When the lithium gadolinium copper phosphide LiGdCu2P2 (space group P-3m1) is calculated with DFT-r2SCAN, the crystal elongation from the Wulff construction is 1, the Wulff shape flatness is 1.69, the fractional area of the dominant set of symmetry-equivalent faces on the Wulff polyhedron is 44 %, the average surface energy γ_avg of the Wulff particle is 0.84 J m⁻², the formation energy E_f of 5 nm NPs is -0.783 eV per atom and the A({0001})/A_total from the Wulff construction is 23 %.